r²SCAN gives kappa-Hf9Mo4As a calculated band gap with spin-orbit coupling of 0.00 eV.

HSE06 gives the Ca-In-Sn compound Ca3In2Sn4 (C2/m, No. 12) a calculated band gap with spin-orbit coupling of 0.00 eV.